| Formula | Space group | Method | Optical dielectric constant (real part, 633 nm) | Imaginary permittivity ε″ at 633 nm |
|---|---|---|---|---|
| Lu5Si3 | P63/mcm | r2SCAN | 5.7 | 22 |